PBE run on lonsdaleite (C), (10-11) slab, 16.4 Å film, hydrogen-capped finished: z_max − z_min of the non-H nuclei in the slab = 16.35 Å, minimum pair distance r_min (H atoms omitted) = 1.528 Å
PBE run on diamond-cubic Ge (Fd-3m), (311) surface, 3.5 Å film, hydrogen-capped finished: z_max − z_min of the non-H nuclei in the slab = 2.081 Å, minimum pair distance r_min (H atoms omitted) = 2.441 Å
PBE run on SiGe (P3m1), (11-20) surface, 4.0 Å film, hydrogen-capped finished: z_max − z_min of the non-H nuclei in the slab = 1.991 Å, minimum pair distance r_min (H atoms omitted) = 2.356 Å
PBEsol run on GeSiC2 (R3m), (11-20) surface, 6.3 Å film, hydrogen-capped finished: z_max − z_min of the non-H nuclei in the slab = 4.806 Å, minimum pair distance r_min (H atoms omitted) = 1.870 Å
PBE run on (10-11)-oriented Ge2Sn surface (P-3m1), 7.0 Å film, hydrogen-capped finished: z_max − z_min of the non-H nuclei in the slab = 4.684 Å, minimum pair distance r_min (H atoms omitted) = 2.485 Å
PBE run on (110)-oriented 3C-SiC surface (F-43m), 6.2 Å film, hydrogen-capped finished: z_max − z_min of the non-H nuclei in the slab = 4.617 Å, minimum pair distance r_min (H atoms omitted) = 1.875 Å
PBE run on (111)-oriented Si surface, 12.6 Å film, hydrogen-capped finished: z_max − z_min of the non-H nuclei in the slab = 10.20 Å, minimum pair distance r_min (H atoms omitted) = 2.359 Å
PBE run on GeSi5 (P3m1), (11-20) surface, 3.9 Å film, hydrogen-capped finished: z_max − z_min of the non-H nuclei in the slab = 1.960 Å, minimum pair distance r_min (H atoms omitted) = 2.351 Å
PBEsol run on (100)-oriented SnGeSi surface (C2/m), 6.2 Å film, hydrogen-capped finished: z_max − z_min of the non-H nuclei in the slab = 3.968 Å, minimum pair distance r_min (H atoms omitted) = 2.392 Å
PBEsol run on (100)-oriented Si3GeSn2 surface (I-4m2), 6.2 Å film, hydrogen-capped finished: z_max − z_min of the non-H nuclei in the slab = 4.174 Å, minimum pair distance r_min (H atoms omitted) = 2.395 Å
PBE run on (100)-oriented GeSi4 surface (C2/m), 16.9 Å film, hydrogen-capped finished: z_max − z_min of the non-H nuclei in the slab = 15.81 Å, minimum pair distance r_min (H atoms omitted) = 2.350 Å
PBE run on Sn3Ge (P3m1), (11-20) surface, 4.5 Å film, hydrogen-capped finished: z_max − z_min of the non-H nuclei in the slab = 2.270 Å, minimum pair distance r_min (H atoms omitted) = 2.647 Å
PBEsol run on R8 Sn (R-3), (11-20) surface, 18.3 Å film, hydrogen-capped finished: z_max − z_min of the non-H nuclei in the slab = 16.90 Å, minimum pair distance r_min (H atoms omitted) = 2.810 Å
r2SCAN run on zinc-blende SnC (F-43m), (110) surface, 5.3 Å film, hydrogen-capped finished: z_max − z_min of the non-H nuclei in the slab = 3.553 Å, minimum pair distance r_min (H atoms omitted) = 2.164 Å
PBE run on GeSi3 (C2), (100) surface, 6.8 Å film, hydrogen-capped finished: z_max − z_min of the non-H nuclei in the slab = 4.659 Å, minimum pair distance r_min (H atoms omitted) = 2.315 Å
r2SCAN run on SnSi2Ge3 (I-4m2), (100) surface, 6.1 Å film, hydrogen-capped finished: z_max − z_min of the non-H nuclei in the slab = 4.137 Å, minimum pair distance r_min (H atoms omitted) = 2.378 Å